Calculated properties

compound	symmetry	case	theory	result
θ-MnN	-	vanadium-for-Mn substitution, substituted fraction x = 1/16	r2SCAN	cell parameter a 2.969 Å; lattice parameter c 4.157 Å; ⟨dNN⟩ (dopant site, 6-fold coordination) 2.109 Å; ΔV/V (per-atom volumes) -0.398 %
SrZn3(1 0 0) surface	Pmmn, #59	8.6 Å thick film	r2SCAN+SOC	density of states within about 0.2 eV of the Fermi energy 0.535 states/eV per atom
C2Ti3Zn MAX phase	-	neutral C vacancy, 48-atom supercell	r2SCAN	average outward displacement of the defect's nearest neighbors 0.063 Å; largest atomic shift in the host crystal 0.067 Å
InAl4N5	I-4	(100) surface, 7.1 Å film	HSE06	surface formation energy 3.50 J m-2